DFT results

When ordered WS1.25Te0.75 [P3m1] (under uniaxial strain of +2% in the [1-100] direction, other dimensions fixed) is calculated with vdW-DF-cx, the strain energy per atom is 4.098 meV atom⁻¹ and the σ (uniaxial, tension positive) is 3.608 GPa.